{"formula": "ordered K0.5Na0.5TaO3", "sg": "#146", "xc": "BLYP", "mixing enthalpy with respect to R-3 NaTaO3 and R-3 KTaO3 [meV atom⁻¹]": 14.67}